## HfZrO₄ (I4₁/a)
DFT (PBE) results
energy relative to the Pmmn phase: -0.65 meV per atom

## beta-Ni₃Sb (Fm-3m)
MACE-MPA-0 (machine-learned potential) results
energy relative to the Pmmn phase: 43.41 meV per atom

## NiSi (Fm-3m)
r2SCAN meta-GGA results
remark: doubtful: it includes the strain energy of another functional's geometry
energy relative to the Pmmn phase: 508.1 meV per atom

## Ta2O5 (Cmmm)
MACE-MPA-0 (machine-learned potential) results
remark: doubtful
energy relative to the Pmmn phase: -0.010 meV per atom

## CuTe (P6₃/mmc)
r2SCAN+D3(BJ) results
remark: doubtful
energy relative to the Pmmn phase: 67.51 meV per atom